Calculated properties

1. trigonal TaW$_{3}$S$_{7}$Te (space group P3m1, no. 156), under uniaxial strain of +3% in the [11$\bar{2}$0] direction, other dimensions fixed: rev-vdW-DF2 density of states within about 0.4 eV of the Fermi level 0.212 states/eV per atom, energy relative to the unstrained cell 10.43 meV/atom, uniaxial stress, positive in tension 5.736 GPa
2. monoclinic Au$_{5}$Ni$_{4}$ (space group C2/m, no. 12), NSP calculation: BEEF-vdW (remark: doubtful) density of states within about 0.4 eV of the Fermi level 1.570 states/eV per atom
3. WTiMo2Te8 (space group Imm2): optPBE-vdW density of states within about 0.4 eV of the Fermi level 0.453 states/eV per atom
4. orthorhombic Pt$_{2}$Ni$_{3}$CoAl$_{6}$ (space group Amm2, no. 38): r²SCAN density of states within about 0.4 eV of the Fermi level 0.387 states/eV per atom, spin polarisation near the Fermi level -8.84 %, largest spin moment on one atom 1.063 μB
5. tetragonal ScZr$_{3}$Cu$_{4}$ (space group P4/mmm, no. 123): GGA-PBEsol density of states within about 0.4 eV of the Fermi level 1.069 states/eV per atom
6. Pt9AuSn2 (space group P4/mmm): r2SCAN+rVV10+SOC density of states within about 0.4 eV of the Fermi level 0.722 states/eV per atom
7. monoclinic C$_{6}$I$_{2}$N$_{4}$Te$_{2}$ (space group P2$_{1}$/c, no. 14), at 6 GPa: DFT-LDA density of states within about 0.4 eV of the Fermi level 0.189 states/eV per atom
8. tetragonal Pt$_{4}$Ni$_{3}$Sn (space group I4/mmm, no. 139), ferromagnetic configuration: GGA-PBEsol density of states within about 0.4 eV of the Fermi level 1.202 states/eV per atom, spin polarisation near the Fermi level -31.31 %, largest spin moment on one atom 0.571 μB, shear modulus (Hill average) 77.22 GPa, Young's modulus (Hill average) 208.7 GPa, elastic constant C11 321.7 GPa
9. monoclinic ZrMo$_{2}$SnS$_{8}$ (space group P2/m, no. 10), at 4 GPa: HSE density of states within about 0.4 eV of the Fermi level 0.176 states/eV per atom
10. WV3O8 (space group P2/m): r2SCAN+rVV10 density of states within about 0.4 eV of the Fermi level 0.369 states/eV per atom, spin polarisation near the Fermi level 88.65 %, largest spin moment on one atom 1.408 μB
11. trigonal W$_{3}$ReMn$_{8}$ (space group P3m1, no. 156): r²SCAN density of states within about 0.4 eV of the Fermi level 1.104 states/eV per atom
12. orthorhombic TaMo$_{3}$S$_{8}$ (space group Imm2, no. 44), at 3 GPa: SCAN+rVV10 density of states within about 0.4 eV of the Fermi level 0.245 states/eV per atom